Computed values

Task: estimate the PW91 result for the (0001) surface of Pd3Zn (P63/mmc) (6.8 Å film) (remark: doubtful: it includes the strain energy of another functional's geometry).
Answer: E_surf 1.21 J/m^2

Q: What does SevenNet-l3i5 (machine-learned potential) give for orthorhombic NbTiO4(010) surface (Cmmm, No. 65) (film thickness 10.1 Å)?
A: The E_surf is 0.57 J/m^2.

Q: What does GGA-PBEsol give for orthorhombic WNbSi4(100) surface (Cmmm, No. 65) (film thickness 9.1 Å)?
A: The E_surf is 2.41 J/m^2.

Task: estimate the GGA-PBE result for tetragonal RuMoSr2O6(100) surface (I4/m, No. 87) (film thickness 5.6 Å).
Answer: E_surf 0.75 J/m^2

Task: estimate the PET-MAD-S 1.6 (machine-learned potential) result for β-germanium nitride(0001) surface (P63/m, No. 176) (film thickness 6.2 Å).
Answer: E_surf 2.19 J/m^2

Task: estimate the GGA-PBEsol result for orthorhombic AuCoSi2(100) surface (Pmn21, No. 31) (film thickness 5.2 Å).
Answer: E_surf 1.58 J/m^2

Task: estimate the PET-OMat-S (machine-learned potential) result for the (11-20) surface of WC-type NbN (P-6m2) (7.3 Å film).
Answer: E_surf 2.73 J/m^2

Task: estimate the GGA-PBEsol result for cubic strontium chloride(110) surface (film thickness 17.1 Å).
Answer: E_surf 0.31 J/m^2

Task: estimate the GGA-PBEsol result for cubic silver(I) oxide(111) surface (film thickness 10.9 Å).
Answer: E_surf 0.60 J/m^2

Q: What does MACE-MPA-0 (machine-learned potential) give for rhombohedral TaHfSi2(11-20) surface (R-3m, No. 166) (film thickness 3.7 Å)?
A: The E_surf is 1.65 J/m^2.

Measurements on SiO2 (quartz, P3121) find a mean surface energy of 0.78 J/m² (powder).
Task: estimate the r²SCAN result for alpha-quartz silica(0001) surface (film thickness 7.3 Å) (remark: doubtful: it includes the strain energy of another functional's geometry).
Answer: E_surf 2.51 J/m^2

Q: What does SCAN give for tetragonal TeSe(110) surface (P4/mmm, No. 123) (film thickness 17.2 Å) (remark: doubtful: it includes the strain energy of another functional's geometry)?
A: The E_surf is 0.22 J/m^2.

Task: estimate the AM05 result for orthorhombic NiPdGeSi(100) surface (Pmn21, No. 31) (film thickness 5.1 Å) (remark: doubtful: it includes the strain energy of another functional's geometry).
Answer: E_surf 1.51 J/m^2

Q: What does PET-MAD-S 1.6 (machine-learned potential) give for alpha-potassium hydrogen difluoride(100) surface (film thickness 8.4 Å)?
A: The E_surf is 0.30 J/m^2.

Q: What does PW91 give for the (11-20) facet of rhombohedral silver bismuth sulfide (AgBiS2) (R-3m, No. 166) (film thickness 6.1 Å) (remark: doubtful: it includes the strain energy of another functional's geometry)?
A: The E_surf is 0.56 J/m^2.

Task: estimate the GGA-PBE result for trigonal AlGa2PAs2(11-20) surface (P3m1, No. 156) (film thickness 4.0 Å) (remark: doubtful: it includes the strain energy of another functional's geometry).
Answer: E_surf 0.51 J/m^2